First-principles data

Sc5AsSe4 [Immm], neutral selenium antisite on the scandium site (site 2 of 3), 30-atom supercell, elemental reference states | PBEsol | formation energy E_f: 2.47 eV